At the PBEsol level, ScInAg2F6 (Fm-3m) shows a density of 5.188 g/cm³, a mean distance to the nearest neighbour of 2.242 Å, a lattice constant a of 8.557 Å and a mean distance from the Ag site to its 12 nearest neighbours of 3.028 Å.